DFT results

Cr6GaBi [No. 187]
functional: SevenNet-0 (machine-learned potential)
lowest optical phonon frequency at Γ (imaginary shown as negative): 59.31 cm⁻¹

WNbS2Se2 [No. 187]
functional: GFN1-xTB (tight binding)
lowest optical phonon frequency at Γ (imaginary shown as negative): 15.37 cm⁻¹

ordered Al0.75Ga0.25N [No. 221], at 3 gigapascals
functional: PET-OMat-S (machine-learned potential)
lowest optical phonon frequency at Γ (imaginary shown as negative): 213.1 cm⁻¹

MgSiO3 ilmenite, +3% biaxial strain parallel to (0001), zero out-of-plane strain
functional: rigid-ion Morse (force field)
lowest optical phonon frequency at Γ (imaginary shown as negative): 169.7 cm⁻¹

LiPd2Sn [No. 225]
functional: GGA-PBE
lowest optical phonon frequency at Γ (imaginary shown as negative): 110.5 cm⁻¹

GaAl4P4As [R3m], at 8 GPa
functional: GGA-PBEsol
lowest optical phonon frequency at Γ (imaginary shown as negative): 50.56 cm⁻¹
mean high-frequency relative permittivity: 8.820
directionally averaged long-wavelength refractive index: 2.970
n_e − n_o: -0.004

In3P2Sb [No. 156]
functional: GGA-PBEsol
lowest optical phonon frequency at Γ (imaginary shown as negative): 32.55 cm⁻¹

HfGeO4 [No. 31]
functional: MACE-MPA-0 (machine-learned potential)
lowest optical phonon frequency at Γ (imaginary shown as negative): 89.93 cm⁻¹

NiSiC [F-43m]
functional: MACE-MPA-0 (machine-learned potential)
lowest optical phonon frequency at Γ (imaginary shown as negative): -128.9 cm⁻¹

YRuBi [No. 216]
functional: SCAN
lowest optical phonon frequency at Γ (imaginary shown as negative): 108.0 cm⁻¹

tetragonal BiOCl, at 2 gigapascals
functional: PBE+D3(BJ)
lowest optical phonon frequency at Γ (imaginary shown as negative): 72.41 cm⁻¹

Cu2Al3 [No. 164]
functional: PET-OMat-S (machine-learned potential)
lowest optical phonon frequency at Γ (imaginary shown as negative): 118.0 cm⁻¹